With DFT-LDA, we obtain for trigonal Ga6In2TeSe7 [P3m1] (+3.6% shear strain between [1-100] and [0001]) a harmonic mean of the directional hole effective masses of 0.126 m_e, a ΔE vs. the undeformed cell of 0.821 meV/atom and a τ of 0.254 GPa.
Calculations on Ta3VN4O4 [Cm] (+1.5% uniaxial strain along [010]) with r2SCAN meta-GGA yield a calculated bandgap energy of 1.46 eV.
With PBE+D3(BJ), we obtain for InBPAs [R3m] an elastic-constant Debye temperature TD of 374.9 K.
Calculations on trigonal Mo2S3Se [P3m1] (at 1.5 GPa) with GFN1-xTB (tight binding) (remark: doubtful: it relaxed to a cell whose proportions differ from the given one's by over 8%) yield a mean atomic volume of 17.9 Å³/atom.
With MACE-MPA-0 (machine-learned potential), we obtain for monoclinic Al7Ni [C2/m] (remark: without LO-TO splitting) a highest-frequency Γ mode without LO–TO splitting of 323 cm^-1.
With DFT (PBEsol), we obtain for orthorhombic Ni3Au [Pmmm] a DOS near EF (about ±0.2 eV) of 1.508 states/eV per atom, a ⟨vF⟩ of 2.053 10⁵ m/s, a spin polarization near the Fermi level of -77.30 % and a largest atomic spin magnetic moment of 0.655 μB.
Calculations on TiZnTe4 [P2/m] with r²SCAN+rVV10 yield a calculated bandgap energy of 0.00 eV.
Calculations on trigonal In4GeTe7 [P-3m1] with rev-vdW-DF2 yield a ΔEf of -0.21 eV/atom.
With DFT (PBEsol), we obtain for orthorhombic NbWO4 [Cmmm] a DOS near EF (about ±0.2 eV) of 0.475 states/eV per atom, a G_Hill of 125.2 GPa, an isotropic Young's modulus in the Voigt–Reuss–Hill (VRH) scheme of 326.8 GPa, a νH of 0.305, an isotropic aggregate VP of 7.311 km s⁻¹ and a transverse wave speed cT in a polycrystalline solid of 3.874 km s⁻¹.
Calculations on orthorhombic tridymite (SiO2) [C2221] (+2.4% uniaxial strain along [100]) with DFT-LDA yield a ΔE vs. the undeformed cell of 1.464 meV/atom and a σ (uniaxial, tension positive) of 1.478 GPa.
Calculations on trigonal Cd2AsI [P3m1] with SevenNet-0 (machine-learned potential) (remark: without LO-TO splitting) yield a highest-frequency Γ mode without LO–TO splitting of 196 cm^-1.
Calculations on orthorhombic InCdAgSb2 [Cmc21] (+2% biaxial strain in the (001) plane) with DFT (PBEsol) yield a DOS near EF (about ±0.2 eV) of 0.401 states/eV per atom.
With DFT (PBEsol), we obtain for orthorhombic Fe2LiNaF6 [Amm2] (+1% uniaxial strain along [100]) a largest atomic spin magnetic moment of 3.645 μB, a ΔE vs. the undeformed cell of 0.086 meV/atom and a σ (uniaxial, tension positive) of 0.684 GPa.
With DFT (PBE), we obtain for tetragonal Bi [P4/nmm] (at 4.5 GPa) a lattice parameter a of 4.393 Å, a lattice constant c of 3.282 Å, a crystallographic density Dx of 10.96 g/cm^3, an average nearest-neighbor distance of 3.206 Å, a minimum first-shell coordination distance d_min of Bi of 3.206 Å and a largest Bi–ligand distance in the first coordination shell of 3.282 Å. In the lab, Bi (α, R-3m) at ambient pressure shows a density of 9.808 g/cm³.
Calculations on A-type Pr2O3 (-2% biaxial strain in the (10-10) plane) with DFT (PBE) yield a lattice constant c of 5.886 Å, a crystallographic density Dx of 7.243 g/cm^3, an average nearest-neighbor distance of 2.363 Å, a minimum first-shell coordination distance d_min of Pr of 2.308 Å, a largest Pr–ligand distance in the first coordination shell of 2.770 Å and a lattice strain perpendicular to the (10-10) planes of 2.981 %. Experiment gives unstrained Pr2O3 (D5_2 type, P-3m1) a = 3.86, c = 6.01 Å. Experiment gives unstrained Pr2O3 (hexagonal, P-3m1) a density of 7.07 g/cm³.
Calculations on orthorhombic PtMnTe2 [Imm2] (+2.4% biaxial strain in the (001) plane) with DFT (PBEsol) yield a calculated bandgap energy of 0.00 eV.